compound  symmetry  system  method  remark  result
CSi3Sn2  Imm2  -1.5% (100) biaxial strain  PBEsol  -  density of states within about 0.2 eV of the Fermi energy 0.155 states/eV per atom; elastic strain energy 3.722 meV per atom; ⟨σ∥⟩ (tension positive) -2.132 GPa
Al4LaZr5  P4/mmm  -  HISS  -  density of states within about 0.2 eV of the Fermi energy 0.603 states/eV per atom
HKNaP  P3m1  -  HISS  -  bulk modulus B 19 GPa
Cs2La2ZnCdTe6  Amm2  -  r2SCAN  -  volume 40 A^3/atom
SSe2Sn5Te2  R3m  -  PBEsol  -  E_f -0.4 eV atom⁻¹
AgAu4Hf  C2/m  -  vdW-DF2  -  volume 21 A^3/atom
Nb3Pd2  I4/mmm  -  PBEsol  without LO-TO splitting  highest optical phonon frequency at Γ 238 cm-1
Pb2TiNbO6  P4/mmm  -  r2SCAN+rVV10  -  density of states within about 0.2 eV of the Fermi energy 0.237 states/eV per atom
Al2Fe3Ge  P-3m1  at the lattice parameters of Fe3Al2Si  WC  -  density of states within about 0.2 eV of the Fermi energy 0.912 states/eV per atom; DOS spin polarization near EF -38.12 %; largest local magnetic moment (spin contribution) 0.362 Bohr magnetons
As3Nb4P  C2  -  vdW-DF3-opt1  doubtful: it includes the strain energy of another functional's geometry  ΔE_mix vs. I41md NbAs and I41md NbP 10.74 meV per atom
ILa2Ni2  P-6m2  -  HISS  -  density of states within about 0.2 eV of the Fermi energy 0.494 states/eV per atom
AuCa2Pd  Fm-3m  +0.5% (110) biaxial strain  HSE06  -  lowest ω_opt(Γ) (< 0 if imaginary) 45.55 cm-1